Within DFT (r2SCAN), KLaGeSe4 (P21, no. 4) is found to have a total magnetic moment per atom of 0.00 Bohr magnetons per atom.
Within HSE06+D3, rock salt cadmium sulfide (Fm-3m, no. 225) is found to have a total magnetic moment per atom of 0.00 Bohr magnetons per atom.